Computed values

Formula  Space group  System  Method  Remark  Result
Sr2Pd3Sb4  P-4m2  on the lattice of Sr2Ni3Sb4  PBEsol+SOC  -  electronic density of states near the Fermi level (within about 0.2 eV) 0.353 states/eV per atom
RhPt5Al4  P4/mmm, no. 123  -  SOGGA  doubtful: it includes the strain energy of another functional's geometry  ΔHf -0.75 eV/atom
Fe3Co4Ni3  P3m1, no. 156  -  MACE-MPA-0 (machine-learned potential)  without LO-TO splitting  highest phonon wavenumber at q = 0 (without LO–TO splitting) 265 1/cm
HfTi3CrC5  R3m, no. 160  -0.75% equibiaxial strain in (0001)  r2SCAN  -  volume per atom 10.1 Å³ per atom
Pb7SSe5Te  R3m  -  PBEsol  -  volume per atom 28.7 Å³ per atom
Co3CuInBi  P3m1, no. 156  -  N12  -  theoretical E_gap 0.00 eV
MgGa2SnN4  Pmm2  -  r²SCANh  -  theoretical E_gap 1.61 eV
ordered W0.5Mo0.5Se0.25Te1.75  P3m1, no. 156  -  PBEsol+DMFT  -  long-time d-shell moment in the paramagnet (maximum over sites) 0.020 Bohr magnetons; maximum instantaneous local moment of a d shell 1.795 Bohr magnetons
BaCaMg4As4  Cmmm  -  PBEsol  -  ΔHf -0.83 eV/atom
TiNb3CN3  P3m1, no. 156  +0.8% equibiaxial strain in (0001)  r2SCAN  -  electronic density of states near the Fermi level (within about 0.2 eV) 0.426 states/eV per atom; energy relative to the unstrained structure 1.066 meV per atom; average in-plane stress (tensile positive) 1.991 GPa
Ag2CrO2  P-3m1  spins parallel  HSE12s  -  theoretical E_gap 0.00 eV
Cd4Pd2GaAl  P-6m2  +1.2% biaxial strain in the (0001) plane  r²SCAN-L  doubtful  energy relative to the unstrained structure 2.662 meV per atom